Simulation summary

At the r2SCAN level, NiCu$_{2}$SiO$_{4}$ [P2/m, monoclinic] shows a volume per atom of 10 Å³/atom. At the TPSS level, BaSeI [Immm, orthorhombic] shows a volume per atom of 42 Å³/atom.